gas-phase reaction MoF6 + CH3CH2OH → Mo(CH3CH2O)F5 + HF | ωB97X-D3(BJ) | activation entropy ΔS‡ at 298 K and 1 bar for the singlet pathway from isolated reactants -171.1 J/(mol K) | vibrational zero-point component of Δ‡H on the singlet PES referenced to the separated reactants -0.2 kJ/mol
gas-phase oxidative addition TaHCp2 + NH3 → TaH2(NH2)Cp2 | ωB97X-D3(BJ) | activation entropy ΔS‡ at 298 K and 1 bar for the singlet pathway from isolated reactants -160.5 J/(mol K) | vibrational zero-point component of Δ‡H on the singlet PES referenced to the separated reactants -0.9 kJ/mol
gas-phase protolysis MoH2(EtCp)2 + CH3OH → MoH(CH3O)(EtCp)2 + H2 | ωB97X-D3(BJ) | activation entropy ΔS‡ at 298 K and 1 bar for the singlet pathway from isolated reactants -172.2 J/(mol K) | vibrational zero-point component of Δ‡H on the singlet PES referenced to the separated reactants -9.5 kJ/mol
the gas-phase protolysis BCl(NH2)2 + NH3 → B(NH2)3 + HCl | ωB97X-D3(BJ) | activation entropy ΔS‡ at 298 K and 1 bar for the singlet pathway from isolated reactants -145.1 J/(mol K) | vibrational zero-point component of Δ‡H on the singlet PES referenced to the separated reactants 11.0 kJ/mol
gas-phase reaction MoCp2 + Si(OH)(CH3)(OSiH3)2 → MoH(OSi(CH3)(OSiH3)2)Cp2, second reactant: a molecular model of a silanol beside a methyl; surface modeled: a low-k organosilicate | ωB97X-D3(BJ) | ΔS_act at 298 K and 1 bar (triplet PES, separated reactants as reference) -209.9 J/(mol K) | ZPE correction to ΔH‡ (triplet surface, relative to separated reactants) -0.7 kJ/mol
gas-phase ligand exchange CpMo(CO)2(allyl) + SiH(CH3)3 → CpMo(CO)2H + Si(CH2CHCH2)(CH3)3 | ωB97X-D3(BJ) | activation entropy ΔS‡ at 298 K and 1 bar for the singlet pathway from isolated reactants -187.7 J/(mol K) | vibrational zero-point component of Δ‡H on the singlet PES referenced to the separated reactants 3.0 kJ/mol
vapor-phase conversion of [Ni(tmeda)Cl2] and SiH(CH3)3 into [NiH(tmeda)Cl] and SiCl(CH3)3 via exchange of ligands, tmeda: tetramethylethylenediamine | ωB97X-D3(BJ) | ΔS_act at 298 K and 1 bar (triplet PES, separated reactants as reference) -191.9 J/(mol K) | ZPE correction to ΔH‡ (triplet surface, relative to separated reactants) 3.8 kJ/mol
the gas-phase protolysis Rh(EtCp)(cod) + CH3OH → Rh(CH3O)(cod) + EtCpH, EtCpH: 1-ethylcyclopentadiene, cod: 1,5-cyclooctadiene | ωB97X-D3(BJ) | activation entropy ΔS‡ at 298 K and 1 bar for the singlet pathway from isolated reactants -172.8 J/(mol K) | vibrational zero-point component of Δ‡H on the singlet PES referenced to the separated reactants -6.7 kJ/mol
gas-phase reaction SiHCl2OCH3 + CH3OH → SiHCl(OCH3)2 + HCl | ωB97X-D3(BJ) | activation entropy ΔS‡ at 298 K and 1 bar for the singlet pathway from isolated reactants -173.0 J/(mol K) | vibrational zero-point component of Δ‡H on the singlet PES referenced to the separated reactants 3.9 kJ/mol
the gas-phase protolysis Pt(MeCp)(CH3)3 + CH3C(O)OH → Pt(CH3C(O)O)(CH3)3 + MeCpH, MeCpH: 1-methylcyclopentadiene | ωB97X-D3(BJ) | activation entropy ΔS‡ at 298 K and 1 bar for the singlet pathway from isolated reactants -187.9 J/(mol K) | vibrational zero-point component of Δ‡H on the singlet PES referenced to the separated reactants -9.9 kJ/mol
MoO2F2(g) + CH3CH(CH3)OH(g) → MoO2(CH3CH(CH3)O)F(g) + HF(g) | ωB97X-D3(BJ) | activation entropy ΔS‡ at 298 K and 1 bar for the singlet pathway from isolated reactants -177.5 J/(mol K) | vibrational zero-point component of Δ‡H on the singlet PES referenced to the separated reactants -5.0 kJ/mol